Formula	Space group	Case	Theory	Remark	Result
TiTe$_2$ (titanium ditelluride)	P6$_3$mc, hexagonal	two-dimensional crystal, 1L nanosheet	TM	-	near-Fermi-level density of states (DOS, window half-width ≈ 0.2 eV) 0.453 states/eV per atom
(001) TiWSi surface	Pnma, orthorhombic	film 8.0 angstroms in thickness	r²SCAN	-	avg. NN distance r$_{NN}$ 2.520 Å; geometric slab thickness excluding atomic radii 6.440 Å; shortest interatomic distance d$_{min}$ 2.478 Å
CrNiF6	R-3	Cl substituting for F, 1 in 24	N12-SX	-	calculated E$_{gap}$ (HOMO-LUMO) 1.933 eV; net spin magnetic moment per cell 0.000 Bohr magnetons; highest spin moment of any atom 1.785 Bohr magnetons
K$_2$Li$_3$I$_5$	C2/m, monoclinic	substitutional Zn on the Li site (Zn$_\text{Li}$) (4-fold site), substitution level 1/9	r2SCAN+rVV10	-	net spin magnetic moment per cell 1 Bohr magnetons; highest spin moment of any atom 0.420 Bohr magnetons
Pd7SnGe2	I4/mmm	(100) surface, 6.0 Å film	HSE	-	near-Fermi-level density of states (DOS, window half-width ≈ 0.2 eV) 0.264 states/eV per atom
(001) Rh$_2$B surface	Pnnm, orthorhombic	film 7.9 angstroms in thickness	GGA-PBEsol	-	specific surface energy 2.88 J/m2
RbKAuSb	P2$_1$/m, monoclinic	neutral K-site vacancy (V$_\text{K}$), 32-atom host supercell, chemical potentials taken from the elemental phases	MACE-MPA-0 (machine-learned potential)	-	formation enthalpy 0.98 eV
Ag2O3	Fdd2	-	mBJ	-	calculated bandgap energy 1.37 eV
LaCoC	P4$_2$/mmc, tetragonal	substitutional Zr on the La site (Zr$_\text{La}$), substitution level 1/8	HSE	-	near-Fermi-level density of states (DOS, window half-width ≈ 0.4 eV) 0.378 states/eV per atom
(100) Co$_2$PtNi surface	I4/mmm, tetragonal	film 5.4 angstroms in thickness	r²SCAN	-	total magnetic moment per atom 1.34 μ_B/atom
CrP$_2$ (chromium diphosphide)	C2/m, monoclinic	(100) slab, film 14.1 angstroms in thickness	r²SCAN	-	avg. NN distance r$_{NN}$ 2.302 Å; geometric slab thickness excluding atomic radii 12.46 Å; shortest interatomic distance d$_{min}$ 2.191 Å
BaIn2S2Se2	Cccm	P substituting for S, 1 in 8	SCAN+rVV10	doubtful: it includes the strain energy of another functional's geometry	substitution energy 2.57 eV
Hf$_2$PtSe$_4$Te$_2$	-	neutral antisite Te on the Se sublattice (Te$_\text{Se}$) (site 2 of 4) in a sheet, 27-atom simulation cell	WC	-	electron affinity 4.68 eV
(010) Bi$_2$SSe$_2$ surface	Pnma, orthorhombic	film 6.1 angstroms in thickness	HSE12	-	calculated smallest valence-to-conduction band gap at the same k-point 2.330 eV
CsPbIrH$_6$	P3m1, trigonal	neutral Cs-site vacancy (V$_\text{Cs}$), 72-atom host supercell, chemical potentials taken from the elemental phases	r2SCAN+rVV10	-	formation enthalpy 3.33 eV
Sb$_2$S$_3$ (antimony sulfide)	-	neutral antisite S on the Sb sublattice (S$_\text{Sb}$) (site 2 of 2) in a sheet, 30-site supercell, μ_S at the S-rich limit	SOGGA	doubtful: it includes the strain energy of another functional's geometry	formation enthalpy 1.52 eV
V$_3$C$_2$Si	P6$_3$/mmc, hexagonal	substitutional Al on the Si site (Al$_\text{Si}$), substitution level 1/8	mBEEF	-	near-Fermi-level density of states (DOS, window half-width ≈ 0.4 eV) 0.635 states/eV per atom
PtIn$_2$	Fm$\bar{3}$m, cubic	substitutional Mn on the Pt site (Mn$_\text{Pt}$), substitution level 1/8	OFR2	-	substitution energy 2.23 eV
BaN$_6$ (barium azide)	P2$_1$/m, monoclinic	substitutional Ge on the N site (Ge$_\text{N}$) (site 5 of 6), substitution level 1/48	AM05	doubtful: it includes the strain energy of another functional's geometry	substitution energy 4.33 eV
Cu$_2$In$_2$TeS$_3$	C2, monoclinic	-	HSE	-	enthalpy of formation -0.55 eV/atom
1T-hafnium ditelluride	P$\bar{3}$m1, trigonal	-	TM	-	near-Fermi-level density of states (DOS, window half-width ≈ 0.4 eV) 0.251 states/eV per atom
Sc6PtTe2	P31m	-	BEEF-vdW	-	near-Fermi-level density of states (DOS, window half-width ≈ 0.4 eV) 1.109 states/eV per atom
(100) CsHO surface	Pnma, orthorhombic	film 6.6 angstroms in thickness	HSE	-	calculated bandgap energy 3.78 eV
(110) c-boron arsenide surface	-	film 6.8 angstroms in thickness	r²SCAN	-	specific surface energy 1.58 J/m2